Simulation summary

We ran rev-vdW-DF2 on Zr2C (space group P-3m1) and found that its volume is 17 Å³/atom.
When tetragonal RuNbTi2 (space group No. 129) is calculated with r2SCAN meta-GGA, the enthalpy of formation is -0.4 eV per atom.
We ran r2SCAN meta-GGA on triclinic Cs2C7N10 (space group No. 1) and found that its enthalpy of formation is -0.1 eV per atom.
We ran r²SCAN+U on monoclinic MoNa2F6 (space group No. 12) and found that its volume is 19 Å³/atom.
When rhombohedral EuCa3N2H2 (space group No. 166) is calculated with r2SCAN meta-GGA (remark: the magnetic order is undecided), the max. atomic moment is 6.35 μ_B, the magnetization is 0.62 T, the magnitude of the spin polarization at the Fermi level is 74 % and the E(lowest non-FM order) − E(FM) is 0.0 meV per magnetic atom.
We ran HSE06 hybrid DFT on Li2FeVO4 (space group Imm2) and found that its calculated E_gap is 2.3 eV.
We ran DFT (PBE) on hexagonal TiZr2O3 (space group No. 189) and found that its volume is 12 Å³/atom.
When triclinic MnAgF5 (space group No. 2) is calculated with r²SCAN+U+rVV10, the enthalpy of formation is -2.2 eV per atom.